Simulation summary

crystal  space group  theory  remark  ΔEf [eV/atom]
Hf₄InSnN₂  P6̄m2  r2SCAN  -  -1.11
TiRh₂Ge₂  I4/mmm  PBEsol  -  -0.47
ordered Rb₀.₅Cs₀.₅Br  R3̄m  PBEsol  -  -1.88
LuNiAs  P6₃/mmc  PBEsol  -  -1.02
Mg₂Pd₃Ga  P3̄m1  PBEsol  -  -0.71
Mg2TaN3  C2/m  optB86b-vdW  doubtful: it includes the strain energy of another functional's geometry  -1.32
HfZrPtS₆  Cm  LAK  doubtful: it includes the strain energy of another functional's geometry  -1.32
CrTaAs₂  P3̄m1  SevenNet-0 (machine-learned potential)  doubtful: it relaxed to a cell whose proportions differ from the given one's by over 8%  -0.38
NaSbSe₃  C2/m  PBEsol  -  -0.36
BaMgSi₃  I4̄m2  r2SCAN+rVV10  -  -0.19
TiCo₃Ga₄  P4/mmm  PBEsol  -  -0.38
Sn₃S₅Te  P3m1  r2SCAN+rVV10  -  -0.48
Ba₂As₂O₇  Imma  r2SCAN  -  -1.91
Cs₂Cu₂Cl₂IBr  Amm2  MACE-MPA-0 (machine-learned potential)  -  -1.19
Hf₃ZrN  Pm3̄m  r2SCAN  -  -0.80
Pb3S2Se  Immm  PET-OMAD-S (machine-learned potential)  -  -0.54
BaMgAg₂Au  Imm2  PBEsol  -  -0.35
LaPtN  P4₂/mmc  BEEF-vdW  -  -0.90
CdZn₄SeTe₄  Imm2  MACE-MPA-0 (machine-learned potential)  -  -0.53
Hf₃CN  R3m  PBEsol  -  -1.21
ordered Hf₀.₅Zr₁.₅P  I4mm  HSE06  doubtful: it includes the strain energy of another functional's geometry  -1.08
In4P3Sb  P3m1  WC  -  -0.12
Be₂Hg₂Zn₃Te₇  R3m  r2SCAN+rVV10  -  -0.35
Hf₄Al₂CF  P3̄m1  PBEsol  -  -0.77
In₃Al₃NP₅  P3m1  PBEsol  -  -0.28
TiZrGe  P4/nmm  r2SCAN+rVV10  -  -0.49
PtPdNi2Si2  P3m1  SCAN  -  -0.54
Cu₂HgBr₂I₂  P1  TM  doubtful: it includes the strain energy of another functional's geometry  -0.33
Cd2HgSeTe2  Imm2  r2SCAN  -  -0.46
InZn2  I4/mmm  HSE06  doubtful: it includes the strain energy of another functional's geometry  0.11
BaHgAsH  P4/nmm  PET-MAD-S 1.6 (machine-learned potential)  -  -0.58
Ga₄BAs₅  R3m  HSE06  -  -0.26